Simulation summary

Task: estimate the rev-vdW-DF2 result for Ru(dmpd) adsorbed on Ru(10-11) (dmpd: 2,4-dimethylpentadienyl).
Answer: shortest bond from adsorbate Ru to surface Ru 2.33 Å, shortest bond from adsorbate C to surface Ru 2.19 Å, shortest bond from adsorbate H to surface Ru 2.00 Å, C-H bond length within the adsorbate 1.14 Å, longest C-C bond length within the adsorbate 1.52 Å and Ru-C bond length within the adsorbate 2.08 Å